{"compound": "amorphous oxide of In and Zn in the atomic ratio 1:3", "system": "In atom (bonded to 6 O; 4.00 Å from the defect) at an O vacancy with one H 3.2 Å away (charge -1; as H on metal; the missing O was bonded to 4 Zn; the metals nearest to the vacant site are Zn at 1.5 Å, Zn at 1.6 Å, Zn at 2.0 Å, Zn at 2.7 Å and Zn at 3.2 Å)", "method": "r2SCAN", "remark": "such values missed their lab check, which had only other elements; a learned potential made the glass; it may ionize in a larger cell; metals trap two of the electrons, and in HSE06 such forms are almost never as stable as charge +1", "QCC C_Q for In-115 [MHz]": -155, "electric field gradient asymmetry parameter": 0.63}
{"compound": "amorphous oxide of In and Zn in the atomic ratio 1:2", "system": "In atom (bonded to 5 O at 2.10 to 2.24 Å), defect-free, quenched sample 6", "method": "LAK on r²SCAN geometries", "remark": "such values missed their lab check, which had only other elements; a learned potential made the glass", "QCC C_Q for In-115 [MHz]": 156}
{"compound": "amorphous In-Ga oxide (In:Ga = 1:2)", "system": "In atom (bonded to 5 O; 3.76 Å from the defect) at an O vacancy (charge +2; the missing O was bonded to 2 In and 1 Ga; nearest metals In at 2.2 Å, In at 2.3 Å, Ga at 2.8 Å, Ga at 3.3 Å and Ga at 3.5 Å)", "method": "r2SCAN", "remark": "such values missed their lab check, which had only other elements; a learned potential made the glass; includes a lasting rearrangement of the glass", "QCC C_Q for In-115 [MHz]": 205, "electric field gradient asymmetry parameter": 0.68}
{"compound": "amorphous oxide of In and Zn in the atomic ratio 2:1", "system": "In atom (bonded to 6 O at 2.11 to 2.51 Å), defect-free, quenched sample 7", "method": "r²SCAN with semicore states", "remark": "such values missed their lab check, which had only other elements; a learned potential made the glass; the sign means little, as η is near 1", "QCC C_Q for In-115 [MHz]": 173}
{"compound": "amorphous oxide of In and Zn in the atomic ratio 1:1", "system": "In atom (neighbours O at 2.10, 2.15, 2.18, 2.24 and 2.62 Å; H at 1.82 Å; nearest metal In at 3.26 Å; 1.82 Å from the defect) at an O vacancy holding one H (charge -1; as H on metal; the missing O was bonded to 1 In and 3 Zn; nearest metals Zn at 2.2 Å, Zn at 2.2 Å, Zn at 2.2 Å, In at 2.3 Å and Zn at 2.7 Å)", "method": "HSE06 on r²SCAN geometries", "remark": "such values missed their lab check, which had only other elements; a learned potential made the glass; it may ionize in a larger cell; metals trap two of the electrons, and in HSE06 such forms are almost never as stable as charge +1", "QCC C_Q for In-115 [MHz]": -168, "electric field gradient asymmetry parameter": 0.66}
{"compound": "amorphous phase of In-Ga-Zn-O with 2:3:1 cation stoichiometry", "system": "In atom (bonded to 6 O; 3.80 Å from the defect) at an O vacancy with one H 5.5 Å away (charge +1; as H on metal; the missing O was bonded to 1 In and 2 Ga; the metals nearest to the vacant site are Ga at 1.8 Å, Ga at 2.1 Å, In at 2.3 Å, Ga at 2.8 Å and Ga at 3.3 Å)", "method": "r2SCAN", "remark": "such values missed their lab check, which had only other elements; a learned potential made the glass", "QCC C_Q for In-115 [MHz]": 93, "electric field gradient asymmetry parameter": 0.35}
{"compound": "amorphous In-Zn oxide (In:Zn = 1:5)", "system": "In atom (bonded to 6 O at 2.11 to 2.31 Å), defect-free, quenched sample 6", "method": "r²SCAN with semicore states", "remark": "such values missed their lab check, which had only other elements; a learned potential made the glass", "QCC C_Q for In-115 [MHz]": 201}
{"compound": "amorphous phase of In-Ga-Zn-O with 4:1:1 cation stoichiometry", "system": "In atom (bonded to 5 O at 2.04 to 2.43 Å), defect-free, quenched sample 6", "method": "LAK on r²SCAN geometries", "remark": "such values missed their lab check, which had only other elements; a learned potential made the glass", "QCC C_Q for In-115 [MHz]": -294}
{"compound": "amorphous phase of In-Ga-Zn-O with 1:4:1 cation stoichiometry", "system": "In atom (bonded to 5 O; 3.03 Å from the defect) at interstitial H (charge +1; as a hydroxyl; nearest metals Ga at 2.5 Å, Ga at 2.5 Å, Ga at 2.8 Å, Ga at 2.8 Å and In at 3.0 Å)", "method": "r2SCAN", "remark": "such values missed their lab check, which had only other elements; a learned potential made the glass", "QCC C_Q for In-115 [MHz]": 314, "electric field gradient asymmetry parameter": 0.59}
{"compound": "amorphous phase of In-Ga-Zn-O with 3:1:2 cation stoichiometry", "system": "In atom (bonded to 7 O; 2.46 Å from the defect) at an O vacancy holding two H (charge +2; as one H on metal and a hydroxyl; the missing O was bonded to 1 In and 2 Zn; nearest metals Zn at 1.9 Å, Zn at 2.0 Å, In at 2.1 Å, In at 3.3 Å and Ga at 3.4 Å)", "method": "LAK on r²SCAN geometries", "remark": "such values missed their lab check, which had only other elements; a learned potential made the glass", "QCC C_Q for In-115 [MHz]": -95}
{"compound": "amorphous phase of In-Ga-Zn-O with 3:2:1 cation stoichiometry", "system": "In atom (bonded to 5 O and 1 H; to 6 O without the defect; 1.91 Å from the defect) at an O vacancy with one H 6.8 Å away (charge +1; as H on metal; the missing O was bonded to 2 In, 1 Ga and 1 Zn; the metals nearest to the vacant site are Zn at 1.9 Å, In at 1.9 Å, Ga at 2.3 Å, In at 2.5 Å and In at 3.4 Å)", "method": "r2SCAN", "remark": "such values missed their lab check, which had only other elements; a learned potential made the glass; includes a lasting rearrangement of the glass", "QCC C_Q for In-115 [MHz]": -122, "electric field gradient asymmetry parameter": 0.54}
{"compound": "amorphous phase of In-Ga-Zn-O with 2:1:2 cation stoichiometry", "system": "In atom (bonded to 5 O; to 6 O without the defect; 3.45 Å from the defect) at interstitial H (charge -1; as a hydroxyl; nearest metals Zn at 2.5 Å, In at 2.8 Å, In at 3.0 Å, In at 3.1 Å and Zn at 3.2 Å)", "method": "LAK on r²SCAN geometries", "remark": "such values missed their lab check, which had only other elements; a learned potential made the glass; metals trap two of the electrons, and in HSE06 such forms are almost never as stable as charge +1", "QCC C_Q for In-115 [MHz]": 161}
{"compound": "amorphous oxide of In and Ga in the atomic ratio 2:1", "system": "In atom (neighbours O at 2.13, 2.16, 2.19, 2.22, 2.25 and 2.37 Å; nearest metal In at 3.26 Å; 2.53 Å from the defect) at interstitial H (charge +1; as a hydroxyl; nearest metals In at 2.5 Å, In at 2.7 Å, In at 2.7 Å, In at 2.8 Å and In at 2.9 Å)", "method": "LAK on r²SCAN geometries", "remark": "such values missed their lab check, which had only other elements; a learned potential made the glass", "QCC C_Q for In-115 [MHz]": 177, "electric field gradient asymmetry parameter": 0.48}
{"compound": "amorphous phase of In-Ga-Zn-O with 3:1:1 cation stoichiometry", "system": "In atom (bonded to 5 O at 2.06 to 2.33 Å), defect-free, quenched sample 5", "method": "r²SCAN with semicore states", "remark": "such values missed their lab check, which had only other elements; a learned potential made the glass", "QCC C_Q for In-115 [MHz]": -217}
{"compound": "amorphous In-Zn oxide (In:Zn = 5:1)", "system": "In atom (neighbours O at 2.06, 2.11, 2.13 and 2.17 Å; H at 1.89 Å; nearest metal Zn at 2.99 Å; 1.89 Å from the defect) at an O vacancy holding one H (charge +1; as H on metal; the missing O was bonded to 3 In and 1 Zn; nearest metals In at 2.1 Å, In at 2.2 Å, In at 2.6 Å, Zn at 3.3 Å and In at 3.4 Å)", "method": "HSE06 on r²SCAN geometries", "remark": "such values missed their lab check, which had only other elements; a learned potential made the glass", "QCC C_Q for In-115 [MHz]": 254, "electric field gradient asymmetry parameter": 0.37}
{"compound": "amorphous oxide of In and Ga in the atomic ratio 3:1", "system": "In atom (bonded to 6 O; 3.27 Å from the defect) at an O vacancy holding two H (charge +2; as one H on metal and a hydroxyl; the missing O was bonded to 2 In and 2 Ga; nearest metals Ga at 1.8 Å, In at 2.4 Å, Ga at 2.4 Å, In at 2.4 Å and Ga at 3.4 Å)", "method": "HSE06 on r²SCAN geometries", "remark": "such values missed their lab check, which had only other elements; a learned potential made the glass", "QCC C_Q for In-115 [MHz]": 273}